According to DFT (r2SCAN), an O atom (bonded to 3 Ga; 2.99 Å from the defect) at an O vacancy holding one H (charge -1; as H on metal; the missing O was bonded to 2 In, 1 Ga and 1 Zn; nearest metals In at 1.6 Å, In at 2.0 Å, Zn at 2.2 Å, Ga at 3.3 Å and Ga at 3.4 Å) in amorphous InGaZnO4 (remark: not checked against measurements; a learned potential made the glass; metals trap two of the electrons, and in HSE06 such forms are almost never as stable as charge +1; without the cell's charged background, about 0.2 eV higher per unit of positive charge; with the core hole its sign may differ) has an O 1s BE shift (initial state only) vs. mean O BE of the defect-free film of 0.25 eV and a ΔEB(O 1s, initial state) with respect to the same site in the defect-free cell of 0.20 eV.